Computed values

Crystal; Symmetry; Case; Theory; Remark; Result
scission of SiH3CH3* into CH3* and SiH3* on Si-terminated TiSi2 (111) in the C54 structure, precovered with 4.4 CH3CH(CH3)O per nm²; -; 1.36 nm² surface supercell; RPBE//rev-vdW-DF2; "the layer has a lower arrangement that the search missed; the surface itself rearranges; counts from the reactant's rearranged layer; the top may be too high, as its layer is in a higher form than the reactant's; the search may have missed a lower arrangement of the layer"; transition-state energy relative to the gas-phase reactant 2.63 eV
hydroxylated (-111) surface of monoclinic HfO2 with 2.3 terminal OH/nm² and 2.3 bridging OH/nm²; -; band of the antisymmetric Mo-O stretch of O bonded to Hf and Mo (one mode per cell) at the reacting site after the step O-MoO2Cl* + H2O → O-MoO2(OH)* + HCl (earlier: MoO2Cl2 binds at O-H and loses Cl as HCl), 1.3 nm² supercell; rev-vdW-DF2; the product may have lower forms; d_avg of the bonds involved in the stretching mode 1.798 Å
wurtzite AlN alloyed with Zn and Zr at 16.7% and 16.7% of the cation sites, respectively; -; (0001)-oriented film at +1% biaxial strain, single Al32Zn8Zr8N48 special quasirandom structure, lowest unconstrained polarization-switching path found for 48 formula units; r²SCAN+rVV10; -; "volume per cation site at the transition state 22.95 Å^3; ratio of lattice constants c/a at the transition state 1.540; calculated band gap (at the transition state) 2.0 eV"
WSi2; I4/mmm; interstitial He, most stable site, He next to 4 Si, He taken from He gas; RPBE on rescaled r²SCAN geometries; not checked against measurements; "solution energy without ZPE correction 5.65 eV; energy of solution corrected for zero-point vibrations using r2SCAN frequencies 5.80 eV"
monoclinic Ga2O3; -; S–vacancy defect pair (S_O–Va_O), charge +1, spin 1/2, on the O site with 3 Ga at a mean 1.91 Å and the O site with 3 Ga at a mean 1.91 Å, about C1 symmetry, nucleus: Ga with 3 O at 1.85 to 1.89 Å, with the most spin; DD-PBE0 on HSE06 geometries; "this charge is never the stable one; the isotropic part lacks core polarization"; "isotropic hyperfine parameter a(⁶⁹Ga) 2140 MHz; b(⁶⁹Ga) (axial hf term, A∥ = a + 2b) 64.1 MHz"
COOH on MeCp-covered Ru(0001) (MeCp coverage 1.9 nm⁻²); -; 1.59 nm² surface supercell; RPBE//rev-vdW-DF2; the same calculation in rev-vdW-DF2 missed its lab check on clean surfaces; E_form (ref. H2O(g), CH4(g), H2(g)) 1.93 eV
rutile TiO2; -; substitutional Cu impurity at the Ti site, overall spin moment 2 μB when the defect charge is -1, 1 μB when it is -2; HISS; "depends on the cell's size; from an extrapolated curve; such barriers missed their lab check, and real ones can be far lower"; classical activation energy for electron capture at charge -1, from the CC diagram 1.60 eV
bare Cu(111); -; C atom (bonded to 2 H, C and S) of intact adsorbed HexSH, coverage 0.67 per nm²; r²SCAN on r²SCAN+rVV10 geometries; -; "ground-state q_Bader(C) -0.09 e; net Bader charge of the core-ionized carbon atom, core-hole charge included -1.07 e; extra electrons in the adsorbate's Bader volumes with the core hole relative to the ground state (overestimate of charge transfer) 0.58"
amorphous Ga-Zn oxide (Ga:Zn = 1:5); -; "12 non-hydroxyl O atoms (those within 4 Å of the defect) at interstitial H (charge +1; as a hydroxyl; nearest metals Zn at 2.3 Å, Zn at 2.5 Å, Zn at 2.5 Å, Zn at 2.6 Å and Zn at 2.7 Å)"; r2SCAN; "not checked against measurements; a learned potential made the glass; without the cell's charged background, about 0.2 eV higher per unit of positive charge"; mean O 1s ΔBE (initial state, same atoms, defective minus defect-free) 0.14 eV
indium-doped α-Ga2O3 (R-3c), 3.12% Ga-site substitution, 1.3×10²¹ cm⁻³; -; neutral dopants in a periodic supercell, undoped r2SCAN lattice parameters, without SOC; HSE06 on r²SCAN geometries; not checked against measurements; "change in energy with doping of the lowest level arising from valence band edge splitting -0.072 eV; spectral weight of the lowest sublevel of the split valence band edge 16 %; valence band edge shift due to doping (second split component from the bottom) 0.018 eV; share of the valence-band-edge spectral weight in the second-lowest split level 78 %"
the reactant complex of the gas-phase ligand exchange Sn(C2H5)Cl3 + Zn(C2H5)2 → Sn(C2H5)2Cl2 + Zn(C2H5)Cl; -; singlet; ωB97X-D3(BJ); -; "Sn-Cl internuclear distance for the bond broken in going from reactants to products 2.31 Å; MBO of the Sn–Cl bond that breaks in the reaction 0.95; Zn-C internuclear distance for the bond broken in going from reactants to products 1.97 Å; MBO of the Zn–C bond that breaks in the reaction 0.93; r(Sn–C) for the bond made in the reaction 3.58 Å; Mayer bond order of the Sn–C bond formed in the reaction 0.02"
β-Si3N4; P63/m, #176; Al–H defect pair (Al_Si–H_i), overall spin moment 1 μB when the defect charge is -1, 0 μB when it is -2; HSE06; "one charge is never the lowest (negative U); it has rearranged away from the named sites; the pair isn't bound at some charges; such energies were too low in their lab check"; "vertical emission energy for radiative capture of an electron by the defect in charge state -1 0.86 eV; Franck-Condon photoionization energy for electron release from charge -2 4.65 eV; vertical emission energy for radiative capture of a hole by the defect in charge state -2 1.12 eV; vertical photoionization energy for hole emission from charge state -1 4.90 eV"
cubic Ir; Fm-3m, #225; In randomly substituted for Ir, concentration of 2.9 per 100 host sites; PBEsol; -; "atomic RMSD from ideal lattice sites 0.04 Å; maximum principal strain of any cell against the equal-volume ideal crystal, uncertainty up to 2 percentage points 0.1 %"
aqueous cleavage of the Ge-Ge bond of GeH(GeH3)2-GeH3 (a cluster model of germanium) by acid hydrolysis with H3O⁺; -; dissociative route in 1 M etchant with 3 extra explicit solvent waters; ωB97M-V/C-PCM//B3LYP-D4; "this method missed its lab check; the change with temperature is unreliable; ωB97M-V's barriers for Ge and SiGe are far above those from measured etch rates"; "common logarithm of the transition-state theory (TST) rate per bond per second in 1 molar etchant at 80 °C -19.7; common logarithm of the transition-state theory (TST) rate per bond per second in 1 molar etchant at 160 °C -15.3"
In-Ga-O in the amorphous phase (In:Ga at. ratio 2:1); -; "In atom (bonded to 4 O; to 5 O without the defect; 2.75 Å from the defect) at two interstitial H from a split H2 (charge 0; as one H on metal and a hydroxyl; the metals nearest to either H are In at 1.8 Å, Ga at 2.6 Å, In at 2.7 Å, In at 2.7 Å and In at 2.8 Å)"; r2SCAN; "such values missed their lab check, which had only other elements; a learned potential made the glass"; "nuclear quadrupole interaction constant C_Q(¹¹⁵In) -297 MHz; quadrupolar asymmetry 0.73"
amorphous 10:1:1 indium-gallium-zinc oxide; -; "O atom (bonded to 2 In and 1 Ga; 3.43 Å from the defect) at an O vacancy holding one H (charge -1; as H on metal; the missing O was bonded to 2 In and 1 Ga; nearest metals In at 1.6 Å, In at 2.1 Å, Ga at 2.4 Å, Zn at 3.6 Å and In at 3.9 Å)"; r2SCAN; "such values missed their lab check; a learned potential made the glass; it may ionize in a larger cell; metals trap two of the electrons, and in HSE06 such forms are almost never as stable as charge +1"; "¹⁷O quadrupolar coupling constant C_Q 4.76 MHz; quadrupolar asymmetry 0.58"
In-Zn-O in the amorphous phase (In:Zn at. ratio 2:1); -; O atom (bonded to 2 In and 2 Zn at 1.89 to 2.48 Å), non-defective cell, melt-quench realization 3; HSE06 on r²SCAN geometries; "such values missed their lab check; a learned potential made the glass"; ¹⁷O quadrupolar coupling constant C_Q 1.76 MHz
4H-SiC; P63mc; Be on Si's site next to Be on Si's site, 4H polytype, charge -1, spin 1/2, on the hexagonal site of Si and the hexagonal site of Si, about C1 symmetry, nucleus: Si with 4 C at 1.86 to 1.90 Å, 1.86 Å from the atom with the most spin; r²SCAN on HSE06 geometries; the isotropic part lacks core polarization; "²⁹Si isotropic hf coupling (A_xx + A_yy + A_zz)/3 23.2 MHz; anisotropic ²⁹Si hyperfine constant b (A∥ = a + 2b) 0.81 MHz"
Si(OH)3-OAs(OH)2 + H2F3⁻ reaction in water (Si–O cleavage, cluster model of arsenic-doped oxide); -; plus 3 explicit H2O, etchant conc. 1 M, proceeding associatively; ωB97M-V/SMD//B3LYP-D4; this method missed its lab check; "ΔG‡ at 25 °C (maximum rise in G from the reactants or any prior minimum) 51.4 kJ/mol; common logarithm of the transition-state theory (TST) rate per bond per second in 1 molar etchant at 25 °C 3.8; Eyring log(k_2/M⁻¹ s⁻¹) per bond at 25 °C and infinite dilution 3.8"
corundum (Al2O3); -; interstitial Ta atom, charge +1, spin 1, about S6 symmetry, nucleus: O with 4 Al at 1.87 to 2.23 Å and 1 Ta at 2.15 Å, 2.15 Å from the atom with the most spin, mean of 6 alike; DD-PBE0 on HSE06 geometries; -; "isotropic part of the ¹⁷O hyperfine tensor 0.87 MHz; ¹⁷O anisotropic HFCC A_aniso (A∥ = A_iso + 2A_aniso) 2.49 MHz; ¹⁷O quadrupole coupling constant -1.45 MHz; Voronoi atomic spin population ρ 0.082 electrons"
Ga-site-doped GaSb (F-43m) with 5.5×10²⁰ Al atoms per cm³ (3.12% of that sublattice); -; ordered doping with neutral centers, lattice parameters constrained to undoped r2SCAN+rVV10 values, excluding spin-orbit coupling; LAK on r²SCAN geometries; not checked against measurements; number of free charge carriers in the host bands per impurity atom 0.00
activated complex in the gas-phase protolytic reaction between GeH(OH)3 and H2O that yields Ge(OH)4 and H2; -; singlet reaction channel; ωB97X-D3(BJ); -; "length of the forming H–H bond 0.99 Å; Mayer bond index of the incipient H–H bond 0.50"
substitutional Si at the Hf site in an amorphous HfO2 stack between TiN(001) electrodes; -; in a-HfO2, 3.1 Å from the outermost electrode plane of interface 1, 1N+5O coordination, 8.6×10¹³ cm⁻²; LAK; "one site in one model; the defect moves or rebonds away from this site; includes a wider rearrangement of the stack; not checked against measurements"; defect formation energy at the electrode's Fermi energy, with chemical potentials taken from Si and hcp Hf 2.87 eV
bilayer of GaSe-type GaInS2 (S-Ga-In-S from the bottom) on GaSe midway between AbbA BccB and AbbA CaaC stacking; -; stacking order: bottom → top, anions: uppercase, in-plane lattices: strained to match; optB86b-vdW; not checked against measurements; potential step ΔV (upper minus lower vacuum) -349.2 mV